N DB with three Ga back bonds near the SiO2/Al0.25Ga0.75N interfaces on the polar faces, 1.0 Å into the Al0.25Ga0.75N from interface 2, the N face, (000-1), of Al0.25Ga0.75N against SiO2, total charge 0, reaction: N-H + H′2 → N-H′ + HH′ | DFT-HSE06 (remark: one path at one site in one model; not checked against measurements) | forward barrier 3.46 eV | reverse barrier 3.46 eV | reaction energy (final less initial state) 0.00 eV
intact Si–O bond close to the SiO2/polar-face 4H-SiC interface in model 4, 1.4 Å into the amorphous SiO2 from interface 1, the Si face, (0001), of 4H-SiC against SiO2, total charge 0, reaction: Si-O + H2 → Si-H + H-O | RPBE (remark: one path at one site in one model; not checked against measurements) | forward barrier 2.36 eV | reverse barrier 0.87 eV | reaction energy (final less initial state) 1.48 eV
DB_N (back bonds to two Si) near the Si(110)/SiO2 interface (nitrided SiO2), 0.3 Å into the amorphous SiO2 from interface 2, total charge 0, reaction: N-H → bare N + H on a nearby anion | HISS (remark: one path at one site in one model; not checked against measurements) | forward barrier 2.50 eV
a regular Si-O bond near the interface of HfO2/SiO2 on Si(110), 1.0 Å into the amorphous SiO2 from interface 1, the upper (110) face of Si against SiO2, total charge 0, reaction: among the atoms of Si-O + H2, a step that breaks H-H and forms O-H and Si-H | r2SCAN+rVV10 (remark: one path at one site in one model; a more direct path may be much lower; may include a change elsewhere in the stack; the reactants have a lower arrangement; not checked against measurements) | forward barrier 1.33 eV
intact Al–O bond close to the Al2SiO5/GaN(0001) interface, 1.1 Å into the amorphous Al2SiO5 from interface 2, the N face, (000-1), of GaN against Al2SiO5, total charge 0, reaction: Al-O + H2 → Al-H + H-O | RPBE (remark: one path at one site in one model; the bonds that change differ from those named; not checked against measurements) | forward barrier 1.14 eV
near-interface Ge dangling bond backed by three O, GeO2 on Ge(001), 3.7 Å into the amorphous GeO2 from interface 2, total charge 0, reaction: Ge• + H2O → Ge-OH + H | r2SCAN+rVV10 (remark: one path at one site in one model; the released atom ends up bonded, not free; the reactants have a lower arrangement; not checked against measurements) | forward barrier 1.64 eV | reaction energy (final less initial state) 0.08 eV